Computed values

formula  symmetry  theory  atomic volume [Å3/atom]
Ru8Al intermetallic  I4/mmm  PET-OMat-S (machine-learned potential)  14.1
Na2ScSbSe2S2  P2/m  HSE  23.0
CoRhNi4Al8  P2/m  r²SCAN  13.1
Ca8Pt intermetallic  Fm-3m  PET-OMat-S (machine-learned potential)  39.2